Calculated properties

Calculations on the (110) surface of antifluorite Na2Se (Fm-3m) (4.8 Å film) with MS2 (remark: doubtful: it includes the strain energy of another functional's geometry) yield a surface energy of 0.35 J/m2.
With MACE-MPA-0 (machine-learned potential), we obtain for Al3Ni (Pm-3m) an elastic Debye temperature of 396.0 K.
With GGA-PBEsol, we obtain for SiGeO4 (P6_3, hexagonal) a volume of 16.0 Å³/atom.
Calculations on Ba2MgInSiGe (Cm, monoclinic) with r²SCAN yield a volume of 31.2 Å³/atom.
With GGA-PBEsol, we obtain for Ru2NiAl3 (Cmmm, orthorhombic) a density of states within about 0.4 eV of the Fermi level of 0.313 states/eV per atom.
Calculations on MgCdZn2Ge2O8 (Imm2) with r²SCAN (remark: doubtful: it includes the strain energy of another functional's geometry) yield an energy of mixing from CdZnGeO4 and MgZnGeO4 in the Imma structure of 14.42 meV/atom.
With revPBE, we obtain for the (10-10) surface of wurtzite CdS (P63mc) (7.3 Å film) an ionization potential of 5.94 eV. In the lab, CdS (P63mc) shows an ionisation energy of 7.21 eV.
With HSE, we obtain for TiSiO4 (titanium orthosilicate) (P321, trigonal) a calculated widest gap near the Fermi level of 5.359 eV and a calculated gap between filled and empty levels of 5.359 eV.
With LDA, we obtain for substitutional bismuth on the germanium site (Bi(Ge)) in chalcopyrite magnesium germanium phosphide (substitution level 1/8) a substitution energy of 1.86 eV.
With MACE-MPA-0+D3(BJ) (machine-learned potential), we obtain for substitutional aluminum on the silicon site (Al(Si)) (site 1 of 2) in MgSiO3 (magnesium metasilicate) (Imm2, orthorhombic) (substitution level 1/6) a substitution energy of 0.32 eV.
Calculations on a neutral Zn-on-Pd antisite (site 1 of 2) in Pd2Zn (Pnma) (24-atom cell, Pd-rich) with GGA-PBEsol (remark: doubtful: it includes the strain energy of another functional's geometry) yield a formation energy of 1.46 eV.
Calculations on a (001) slab of rocksalt vanadium carbide (film 4.2 angstroms in thickness) with SevenNet-l3i5 (machine-learned potential) yield a surface energy of 1.19 J/m2. In the lab, VC (Fm-3m) shows a mean surface energy of 1.35 J/m².
With revPBE, we obtain for Ru6Ga5Al (Pmmm, orthorhombic) a density of states within about 0.4 eV of the Fermi level of 0.800 states/eV per atom.
With PET-OMat-S (machine-learned potential), we obtain for the (100) surface of SiSn (Imm2) (6.3 Å film, hydrogen-capped) a surface energy relative to the bulk and H2 molecules of 0.144 J/m².
Calculations on neutral interstitial oxygen (O(i)) in MgHfO3 (magnesium hafnate) (R3c, rhombohedral) (vs. pure elements, 40 atoms/cell) with revTPSS (remark: doubtful: it includes the strain energy of another functional's geometry) yield a formation energy of 1.56 eV.
Calculations on substitutional zirconium on the titanium site (Zr(Ti)) (site 2 of 2) in Ti4Si3Ge (Fmmm, orthorhombic) (substitution level 1/16) with PET-MAD-S 1.6 (machine-learned potential) yield a substitution energy of 0.17 eV.